Computed values

| formula | symmetry | theory | remark | energy of mixing from AuTlBr4 and AuTlI4 in the C2/m structure [meV/atom] |
|---|---|---|---|---|
| AuBr2I2Tl | C2/c | r2SCAN meta-GGA | doubtful: it includes the strain energy of another functional's geometry | -1.889 |